Calculated properties

tetragonal ordered Ge$_{0.25}$Si$_{0.75}$ (space group P$\bar{4}$m2, no. 115); DFT-r2SCAN; mass density 3.14 g/cc; formation energy with respect to competing phases 8 meV/atom; cohesive energy 4.46 eV per atom
rhombohedral SrTaO$_3$(SO$_4$) (space group R$\bar{3}$m, no. 166); DFT-r2SCAN; mass density 5.29 g/cc; formation energy with respect to competing phases 288 meV/atom; cohesive energy 5.51 eV per atom; density of states at the Fermi energy 0.38 per eV per atom
trigonal intermetallic Ir$_2$Zn$_3$Sn$_5$ (space group P$\bar{3}$m1, no. 164); DFT-r2SCAN; mass density 8.70 g/cc; formation energy with respect to competing phases 52 meV/atom; cohesive energy 3.65 eV per atom; density of states at the Fermi energy 0.32 per eV per atom
orthorhombic La$_2$TiN$_3$ (lanthanum titanium nitride) (space group Immm, no. 71); DFT-r2SCAN; mass density 6.38 g/cc; formation energy with respect to competing phases 112 meV/atom
triclinic Ga$_3$Se$_4$ (gallium selenide) (space group P$\bar{1}$, no. 2); r2SCAN+rVV10; mass density 5.01 g/cc; formation energy with respect to competing phases 31 meV/atom; cohesive energy 3.50 eV per atom
triclinic Ni$_6$CoMn$_8$O$_{23}$F (space group P1, no. 1); DFT-r2SCAN; mass density 5.71 g/cc; formation energy with respect to competing phases 28 meV/atom; cohesive energy 4.96 eV per atom
triclinic Co$_2$Hf$_2$NbN$_5$ (cobalt hafnium niobium nitride) (space group P1, no. 1); DFT-r2SCAN; mass density 9.72 g/cc; formation energy with respect to competing phases 75 meV/atom
monoclinic CoSn$_2$Si$_2$ (cobalt tin silicide) (space group C2/m, no. 12); DFT-r2SCAN; mass density 6.06 g/cc; formation energy with respect to competing phases 95 meV/atom; cohesive energy 4.26 eV per atom; density of states at the Fermi energy 0.33 per eV per atom
monoclinic CaAl$_2$HfO$_6$ (calcium aluminum hafnium oxide) (space group C2/c, no. 15); DFT-r2SCAN; mass density 5.05 g/cc; formation energy with respect to competing phases 10 meV/atom; cohesive energy 6.75 eV per atom
cubic BaOs$_2$O$_6$ (barium osmium oxide) (space group Fm$\bar{3}$m, no. 225); DFT-r2SCAN; mass density 8.65 g/cc; formation energy with respect to competing phases 139 meV/atom; cohesive energy 5.49 eV per atom
tetragonal intermetallic BaTi$_3$Ga$_5$ (space group P4/mmm, no. 123); DFT-r2SCAN; mass density 5.70 g/cc; formation energy with respect to competing phases 190 meV/atom; cohesive energy 3.72 eV per atom; density of states at the Fermi energy 0.70 per eV per atom
rhombohedral intermetallic ScNb$_3$Fe$_8$ (space group R3m, no. 160); DFT-r2SCAN; mass density 7.69 g/cc; formation energy with respect to competing phases 8 meV/atom; cohesive energy 5.11 eV per atom; density of states at the Fermi energy 0.79 per eV per atom
orthorhombic Ga$_2$MoO$_6$ (gallium molybdenum oxide) (space group Pbcn, no. 60); DFT-r2SCAN; mass density 5.84 g/cc; formation energy with respect to competing phases 104 meV/atom; cohesive energy 5.13 eV per atom
monoclinic GaTi$_3$O$_6$ (gallium titanium oxide) (space group C2/m, no. 12); r2SCAN+U; mass density 4.16 g/cc; formation energy with respect to competing phases 36 meV/atom; density of states at the Fermi energy 0.08 per eV per atom
monoclinic Zr$_2$TiO$_6$ (zirconium titanium oxide) (space group P2/c, no. 13); DFT-r2SCAN; mass density 5.49 g/cc; formation energy with respect to competing phases 2 meV/atom; cohesive energy 7.28 eV per atom
CaAgBi (space group Pnma); r2SCAN+rVV10; mass density 7.57 g/cc; cohesive energy 3.28 eV per atom; density of states at the Fermi energy 0.005 per eV per atom
cubic intermetallic NiBe$_3$ (space group Fm$\bar{3}$m, no. 225); DFT-r2SCAN; mass density 4.26 g/cc; cohesive energy 4.27 eV per atom; density of states at the Fermi energy 0.287 per eV per atom
monoclinic NaTiVN$_3$ (sodium titanium vanadium nitride) (space group Pc, no. 7); DFT-r2SCAN; mass density 4.34 g/cc; formation energy with respect to competing phases 44 meV/atom; cohesive energy 5.37 eV per atom
triclinic Mo$_2$Te$_3$ (molybdenum telluride) (space group P$\bar{1}$, no. 2); r2SCAN+rVV10; mass density 8.23 g/cc; formation energy with respect to competing phases 166 meV/atom; cohesive energy 4.03 eV per atom; density of states at the Fermi energy 0.33 per eV per atom
WFe3Ge4 (space group R3); r2SCAN+rVV10; mass density 9.65 g/cc; formation energy with respect to competing phases 151 meV/atom; cohesive energy 4.82 eV per atom; density of states at the Fermi energy 0.53 per eV per atom
tetragonal Sr$_2$YBiSe$_5$ (strontium yttrium bismuth selenide) (space group P4/mmm, no. 123); DFT-r2SCAN; mass density 5.27 g/cc; formation energy with respect to competing phases 261 meV/atom; cohesive energy 4.05 eV per atom; density of states at the Fermi energy 0.12 per eV per atom
tetragonal NiPd$_5$Te (nickel palladium telluride) (space group P4/mmm, no. 123); DFT-r2SCAN; mass density 10.36 g/cc; formation energy with respect to competing phases 51 meV/atom; cohesive energy 4.05 eV per atom; density of states at the Fermi energy 0.37 per eV per atom
BaTa2Se2S2 (space group Pmm2); r2SCAN+rVV10; mass density 7.32 g/cc; formation energy with respect to competing phases 40 meV/atom; cohesive energy 5.82 eV per atom
Nb3Pd4C3 (space group P3); DFT-r2SCAN; mass density 9.55 g/cc; formation energy with respect to competing phases 160 meV/atom; cohesive energy 6.15 eV per atom; density of states at the Fermi energy 0.53 per eV per atom
Ce2Co3P2N2 (space group Cmcm); r2SCAN+rVV10; mass density 6.88 g/cc; formation energy with respect to competing phases 138 meV/atom; cohesive energy 5.52 eV per atom; density of states at the Fermi energy 0.46 per eV per atom
tetragonal LiCuMnGeO$_4$ (space group I$\bar{4}$, no. 82); r2SCAN+U; mass density 4.64 g/cc
orthorhombic LaNbO$_3$ (lanthanum niobium oxide) (space group Pbca, no. 61); DFT-r2SCAN; mass density 6.55 g/cc; formation energy with respect to competing phases 0 meV/atom; cohesive energy 7.01 eV per atom
rhombohedral PdTiO$_2$ (palladium titanium oxide) (space group R$\bar{3}$m, no. 166); r2SCAN+U; mass density 6.35 g/cc; formation energy with respect to competing phases 323 meV/atom; density of states at the Fermi energy 0.08 per eV per atom
tetragonal Al$_2$BiSb (aluminum bismuth antimonide) (space group P$\bar{4}$m2, no. 115); r2SCAN+rVV10; mass density 5.24 g/cc; formation energy with respect to competing phases 17 meV/atom; cohesive energy 3.31 eV per atom
orthorhombic NaBa$_3$Co$_4$N$_4$ (sodium barium cobalt nitride) (space group Pma2, no. 28); DFT-r2SCAN; mass density 5.12 g/cc; formation energy with respect to competing phases 47 meV/atom; cohesive energy 4.17 eV per atom
SrAu4S3 (space group C2/m); DFT-r2SCAN; mass density 7.86 g/cc; formation energy with respect to competing phases 67 meV/atom; cohesive energy 3.68 eV per atom
orthorhombic silver metasilicate (space group P2$_1$2$_1$2$_1$, no. 19); DFT-r2SCAN; mass density 6.01 g/cc; formation energy with respect to competing phases 13 meV/atom; cohesive energy 4.73 eV per atom; vs lab value: density = 6070 kg/m³ (orthorhombic)